* baddeleyite-type HfO<sub>2</sub>, Ir<sub>i</sub> center, spin state with total moment 1 μB for defect charge +2 and 0 μB for defect charge +1: HSE (remark: the host also self-traps holes; such energies were too low in their lab check) vertical emission energy if radiative (hole capture at charge +1) 1.41 eV, vertical photoionization energy (hole release from charge +2) 3.32 eV
* β-Si3N4 [P63/m], Rh on Si's site, net spin 3 μB at charge -2 and 2 μB at charge -3, in a metastable form at charge -3: HSE (remark: one charge is never the lowest (negative U); such energies were too low in their lab check) vertical emission energy if radiative (electron capture at charge -2) 0.18 eV, vertical photoionization energy (electron release from charge -3) 2.21 eV, vertical emission energy if radiative (hole capture at charge -3) 3.55 eV, vertical photoionization energy (hole release from charge -2) 5.59 eV
* 3C-SiC [No. 216], Va<sub>Si</sub> center, net magnetization 0 μB (q = 0), 1 μB (q = -1), metastable geometry for q = -1: HSE (remark: the spin is unsure; may be a broken-symmetry spin state; such energies were too low in their lab check) vertical emission energy if radiative (electron capture at charge 0) 0.38 eV, vertical photoionization energy (electron release from charge -1) 0.89 eV, vertical emission energy if radiative (hole capture at charge -1) 1.34 eV, vertical photoionization energy (hole release from charge 0) 1.85 eV
* wurtzite GaN [No. 186], Li<sub>Ga</sub> center, spin state with total moment 1 μB for defect charge -1 and 0 μB for defect charge -2: HISS (remark: such values missed their lab check) vertical emission energy if radiative (electron capture at charge -1) 1.55 eV, vertical photoionization energy (electron release from charge -2) 3.30 eV, vertical emission energy if radiative (hole capture at charge -2) 0.76 eV, vertical photoionization energy (hole release from charge -1) 2.51 eV